Computed values

With r2SCAN+rVV10, we obtain for orthorhombic Mn2Hg29Li4Se32 (Cmm2, orthorhombic) (remark: the magnetic order is undecided) a site magnetic moment (max.) of 4.28 Bohr magnetons.